With PBEsol, we obtain for Fe$_{6}$GaIn (space group P4/mmm) an elastic constant C13 of 163.8 GPa, an elastic constant C33 of 212.0 GPa, an elastic constant C44 of 128.0 GPa, a largest spin moment on one atom of 2.434 μB and a Poisson's ratio (Hill average) of 0.330.